Calculations on Ag$_{4}$Zn$_{2}$Sn (#139) with r2SCAN yield a Drude plasma energy ħΩ_p of 6.82 eV, an RMS Fermi velocity of 10.4 ×10⁵ m/s, an interconnect figure of merit ρλ of 11.6 ×10⁻¹⁶ Ω m², a ħω_p,min of 6.80 eV, a max. plasma freq. of 6.86 eV and a figure of merit ρλ along the optimal transport axis of 11.3 ×10⁻¹⁶ Ω m².

With r2SCAN, we obtain for Zr$_{5}$SnSb$_{2}$ (#140) a Drude plasma energy ħΩ_p of 2.40 eV, an RMS Fermi velocity of 2.40 ×10⁵ m/s, an interconnect figure of merit ρλ of 23.9 ×10⁻¹⁶ Ω m², a ħω_p,min of 1.86 eV, a max. plasma freq. of 3.21 eV and a figure of merit ρλ along the optimal transport axis of 15.2 ×10⁻¹⁶ Ω m².

Calculations on SrCaMnWO6 (F-43m) with HSE06 yield a calculated smallest valence-to-conduction band separation at the same k-point of 2.58 eV and a calculated band gap with SOC of 2.53 eV.

With r2SCAN, we obtain for MgZr$_{2}$In$_{5}$ (#55) a real part ε$_{1}$ of the complex permittivity for 633 nm light of 7.8 and an ε″(633 nm) of 24.

With r2SCAN, we obtain for Ba$_{2}$Pd$_{5}$Zn$_{12}$ (#166) a lightness (L*) of 84, a CIELAB a* of 1, a CIE b* of 7 and a C* (CIELAB color) of 7.

Calculations on C$_{14}$H$_{28}$MnN$_{6}$O$_{4}$S$_{2}$ (#2) with HSE06 yield a calculated bandgap energy of 4.81 eV.

Calculations on Rb$_{4}$Au$_{2}$AsP (#38) with r2SCAN+rVV10 yield a distance to the convex hull of 0.0 meV atom⁻¹, a cohesive energy E$_{c}$ of 2.76 eV per atom, a D$_{calc}$ of 5.63 g/cm^3 and an energy of formation including the spin-orbit interaction of -0.567 eV per atom.

Calculations on Na$_{3}$Li$_{3}$MgBr$_{8}$ (#166) with r2SCAN+rVV10 yield an E$_{form}$ of -1.75 eV per atom.

Calculations on SrAu4Ga (Cmcm) with r2SCAN yield an imaginary part of the interband dielectric function at 0.5 eV of 78, an imaginary part of the interband dielectric function at 0.75 eV of 67, an imaginary part of the interband dielectric function at 1 eV of 49, an imaginary part of the interband dielectric function at 1.25 eV of 38, an imaginary part of the interband dielectric function at 1.5 eV of 25 and an imaginary part of the interband dielectric function at 2 eV of 15.

Calculations on Na$_{2}$CaZn$_{2}$Se$_{4}$ (#12) with r2SCAN+rVV10 shifted to the HSE06 gap yield a refractive index (589 nm, nearly ⊥ ab plane) of 2.35, a real part of the refractive index for E ∥ b at 589 nm of 2.40 and an index of refraction at 589 nm along a principal axis tilted 9° from a of 2.41.

With r2SCAN, we obtain for Ti$_{2}$CrRu (#123) a magnitude of the Cr quadrupole coupling constant of 5.78 MHz, a frequency of the uppermost Cr NQR line of 2.89 MHz, a V$_{zz}$(Ru) of -2.61 ×10²¹ V/m², a η of the EFG at Ru of 0.00, a magnitude of the Ru quadrupole coupling constant of 29.0 MHz and a frequency of the uppermost Ru NQR line of 8.71 MHz.

Calculations on Ca$_{2}$Ag$_{3}$Ga$_{4}$Al (#115) with r2SCAN yield an E$_{form}$ of -0.33 eV per atom.

Calculations on K$_{2}$Cr$_{4}$O$_{13}$ (#7) with HSE06 yield a calculated smallest valence-to-conduction band separation at the same k-point of 3.34 eV and a calculated band gap with SOC of 3.34 eV.

Calculations on Ac$_{3}$NpO$_{7}$ (#63) with r2SCAN yield a m$_{h}$* (∥ c) of 4.1 m_e, a b-axis hole mass m$_{h}$,b of 5.9 m_e and a hole effective mass along the a axis of 8.4 m_e.

Calculations on Ca$_{2}$MgPt$_{2}$ (#71) with r2SCAN yield a number of electrons in occupied 5d states per Pt atom of 9.4 and a centre of gravity of the occupied Pt 5d states with respect to the Fermi energy of -3.18 eV.

Calculations on BaSi$_{6}$ON$_{8}$ (#44) with r2SCAN shifted to the HSE06 gap yield a real part of the refractive index for E ∥ a at 589 nm of 1.97, a real part of the refractive index for E ∥ b at 589 nm of 1.98 and an index of refraction along c at a wavelength of 589 nm of 1.98.